Computed values

| formula | symmetry | system | functional | result |
|---|---|---|---|---|
| manganese thiochromite | P6₃mc | - | HSE06 | formation energy -1.09 eV/atom |
| Rb2MnCl5 | Cmc21 | double counting: following, kelvin: 600 | PBEsol+DMFT at 600 K, paramagnetic | paramagnetic bandgap E_g calculated with DMFT 1.0 eV; largest long-lived local moment along one axis in paramagnetic DMFT 4.0 μB; maximum DMFT instantaneous local moment √⟨m_z²⟩ 4.14 μB |